First-principles data

Task: estimate the DFT (LDA) result for Zn4TeO7 [F-43m].
Answer: shear modulus (Hill average) 34.17 GPa, Young's modulus (Hill average) 95.45 GPa, elastic constant C11 175.2 GPa, elastic constant C12 143.4 GPa, elastic constant C44 56.68 GPa and Poisson's ratio (Hill average) 0.397